Calculated properties

cubic CaN2O6Y6 [Fm-3m, #225] by DFT-r2SCAN → net moment 0.00 μB/atom
triclinic Hf3O12Tb4 [P-1, #2] by DFT-r2SCAN (remark: 4f moments left out) → net moment 0.00 μB/atom
GaPON2 [Cc] by DFT-r2SCAN → net moment 0.00 μB/atom
VGe [Pnma] by DFT-r2SCAN → net moment 0.00 μB/atom
C49 HfSi2 by r²SCAN+D4 → net moment 0.00 μB/atom
tetragonal Ge5Li4Ni5Ti4 [I-4, #82] by DFT-r2SCAN → net moment 0.00 μB/atom
hexagonal BaO3Pd [P63cm, #185] by DFT-HSE06 → net moment 0.00 μB/atom
Sb2O(SO4)2 [P41212] by DFT-r2SCAN → net moment 0.00 μB/atom
cubic CaCl6Cs2Ge [Fm-3m, #225] by r²SCAN+rVV10 → net moment 0.00 μB/atom
tetragonal LiNb2Pd [P4/nmm, #129] by DFT-r2SCAN → net moment 0.00 μB/atom
orthorhombic Ir2Ni2Rh [Cmcm, #63] by r²SCAN+rVV10 → net moment 0.00 μB/atom
tetragonal AlIr4Li5Sc4Sn5Zr [I-4, #82] by r²SCANh → net moment 0.00 μB/atom